Simulation summary

Compound, Symmetry, Case, Theory, Remark, Result
SiPCl, #1, uniaxially strained by -0.8% along [001], PBE+D3(BJ), doubtful: it relaxed to a cell whose proportions differ from the given one's by over 8%, volume per atom 25.3 Å3/atom
V3NaS2O14, #155, -, PBE+U, -, net magnetic moment μ 0.00 μ_B/atom
ZrSc2PbO6, #121, -, GGA-PBEsol, -, directionally averaged hole effective mass (harmonic mean) 1.355 m0
Pd5PtMn2, #123, (110) in-plane biaxial strain of +1.6%, GGA-PBEsol, -, net magnetic moment μ 1.08 μ_B/atom